{"formula": "Si₂GeO₆", "sg": "C222, No. 21", "xc": "mBJ", "electron effective mass [m_e]": 0.63}
{"formula": "Ge₂ZnO₃", "sg": "C2/m, No. 12", "xc": "LDA", "calculated band gap [eV]": 1.94}
{"formula": "Fe₂AsO₅", "sg": "Imma, No. 74", "xc": "PBEsol", "formation energy [eV/atom]": -1.21}
{"formula": "Ba₂LaCo₃O₇", "sg": "Pmmm, No. 47", "xc": "PET-OMat-S (machine-learned potential)", "shear modulus (Hill average) [GPa]": 55.46, "Young's modulus (Hill average) [GPa]": 141.7}
{"formula": "Ga₂TeSe", "sg": "Cm, No. 8", "xc": "PBE+D3(BJ)", "lattice constant a [Å]": 10.49, "lattice constant b [Å]": 3.983, "density [g/cm³]": 5.406, "mean distance to the nearest neighbour [Å]": 2.533, "β of the conventional cell [°]": 105.9, "shortest distance from Te to its first shell of neighbours [Å]": 2.675}
{"formula": "Cu3Au-type MnPt₃", "xc": "r2SCAN+rVV10", "bulk modulus [GPa]": 239}
{"formula": "Cd₃SSeTe", "sg": "Cc, No. 9", "xc": "PET-OMAD-S+D3(BJ) (machine-learned potential)", "formation energy [eV/atom]": -0.46}
{"formula": "BaCaF₂Cl₂", "sg": "P4mm, No. 99", "case": "uniaxial strain ∥ [001]: +1.6%", "xc": "LDA", "mean transverse strain [%]": -0.581}
{"formula": "VNb2TaO8", "sg": "Cmm2", "case": "-1.5% biaxial strain in the (001) plane", "xc": "r2SCAN", "remark": "doubtful: two programs disagree under PBEsol", "longest distance from V to its first shell of neighbours [Å]": 2.093}
{"formula": "CaLaTi₂O₆", "sg": "Fm3̄m, No. 225", "xc": "r2SCAN", "density of states within about 0.2 eV of the Fermi level [states/eV per atom]": 0.262}
{"formula": "Ta₃Hf₅Si₈", "sg": "Pmm2, No. 25", "xc": "PBE", "density [g/cm³]": 10.03, "mean distance to the nearest neighbour [Å]": 2.647, "lattice constant a [Å]": 3.765, "lattice constant b [Å]": 7.432, "lattice constant c [Å]": 9.824, "mean distance from the Hf site to its 12 nearest neighbours [Å]": 2.989}
{"formula": "eta2-AlCu", "case": "under biaxial strain of -1.2% in the (001) plane", "xc": "LDA", "longest distance from Al to its first shell of neighbours [Å]": 3.061, "strain normal to the (001) plane [%]": 1.077}
{"formula": "TaNbO5", "sg": "P2/m", "case": "-1.5% uniaxial strain along [010]", "xc": "SevenNet-l3i5 (machine-learned potential)", "volume [Å³/atom]": 17.7}
{"formula": "SnGeSi₁₀", "sg": "Cm, No. 8", "case": "under biaxial strain of -1% in the (100) plane", "xc": "r2SCAN", "volume [Å³/atom]": 21.0}
{"formula": "LiFeNbO₄", "sg": "Imma, No. 74", "case": "shear strain of +4.5% between the [100] and [010] directions", "xc": "vdW-DF-C09", "largest spin moment on one atom [μB]": 3.580}
{"formula": "WMoSSe₃", "sg": "P3m1, No. 156", "xc": "PBEsol", "remark": "doubtful: it includes the strain energy of another functional's geometry", "formation energy [eV/atom]": -0.73}
{"formula": "MoCr₃O₈", "sg": "P2/m, No. 10", "case": "uniaxial strain ∥ [001]: -2.4%", "xc": "PET-OMat-S (machine-learned potential)", "energy relative to the unstrained cell [meV/atom]": 2.068, "uniaxial stress, positive in tension [GPa]": -2.643}
{"formula": "PtPdSi₂", "sg": "Pmn2₁, No. 31", "case": "under biaxial strain of +2.4% in the (100) plane", "xc": "PW91", "density of states within about 0.2 eV of the Fermi level [states/eV per atom]": 0.256}
{"formula": "Hg₄Zn₄S₇Se", "sg": "P3m1, No. 156", "case": "uniaxial strain ∥ [0001]: -4.5%", "xc": "PET-OMat-S (machine-learned potential)", "remark": "without LO-TO splitting", "highest zone-center phonon [cm-1]": 326}
{"formula": "Hg2SSe", "sg": "Cm", "xc": "vdW-DF-C09", "volume [Å³/atom]": 27.6}
{"formula": "SrTiO₃", "sg": "P4mm, No. 99", "measured": "SrTiO3 (perovskite, Pm-3m): band gap = 3.25 eV (indirect)", "xc": "r2SCAN", "calculated band gap [eV]": 2.32}
{"formula": "Sc2CS", "sg": "P3m1", "xc": "PBEsol", "remark": "doubtful", "hole mass (harmonic mean over directions) [m_e]": 1.408, "elastic constant C33 [GPa]": 119.8}
{"formula": "K2Mg2SbBi", "sg": "P4mm", "xc": "HSE06@PBE", "calculated band gap [eV]": 1.35}
{"formula": "Sn₂Ge₅Si", "sg": "I4̄2m, No. 121", "case": "under biaxial strain of -2% in the (001) plane", "xc": "PBEsol", "strain normal to the (001) plane [%]": 1.701}